DFT results

1. amine-functionalized monoclinic HfO₂(001) bearing 3.8 bridging NH₂ and 3.8 bridging OH groups per square nanometer, F atom (bonded to C; one of 6 alike) of intact adsorbed hexafluoroacetylacetone (enol), coverage 0.95 per nm²: HSE06 ΔSCF on r2SCAN+rVV10 geometries (remark: not checked against measurements; the surface is metastable, as it has a lower form; at best metastable, as a reacted form is lower; a bond of the surface opens) ΔE_B(F 1s) vs. F bonded to C in gas-phase Hhfac, mean of 6 alike atoms -1.88 eV